First-principles data

Within optB88-vdW, a copper-on-nickel substitution (site 3 of 4) in NiRu (P3m1) (doped with 6.25% copper) is found to have an electronic DOS in a window of about ±0.4 eV centered on the Fermi energy of 1.305 states/eV per atom.
Within r²SCAN-L, Al substituting for Sn in D019 Ti3Sn (P63/mmc) (1 in 6) is found to have an electronic DOS in a window of about ±0.4 eV centered on the Fermi energy of 1.150 states/eV per atom.
C7GeSi7W (Cm) (widely separated impurity pair) was studied in r²SCAN, where its electronic DOS in a window of about ±0.4 eV centered on the Fermi energy equals 0.187 states/eV per atom.
NbW3Ni4Ge4 (Pm) was studied in r²SCAN, where its electronic DOS in a window of about ±0.4 eV centered on the Fermi energy equals 0.433 states/eV per atom and its ΔH_mix relative to NbNiGe (Pnma) and WNiGe (Pnma) equals -9.029 meV per atom.
AlBa2Ga2In5 (P-4m2) was studied in TM, where its electronic DOS in a window of about ±0.4 eV centered on the Fermi energy equals 0.317 states/eV per atom.
Within GGA-PBEsol, a bismuth-on-scandium substitution in CrB-type scandium monosilicide (Cmcm) (doped with 25% bismuth) is found to have an electronic DOS in a window of about ±0.4 eV centered on the Fermi energy of 0.511 states/eV per atom.
ordered W0.5Mo0.5Si (P4mm) was studied in HSE06, where its electronic DOS in a window of about ±0.4 eV centered on the Fermi energy equals 0.256 states/eV per atom.
A neutral titanium monovacancy (next to 4 C and 2 N) in C2Hf3N3Ti2 (Imm2) (cell size N_atoms = 50) was studied in HSE06, where its electronic DOS in a window of about ±0.4 eV centered on the Fermi energy equals 0.199 states/eV per atom.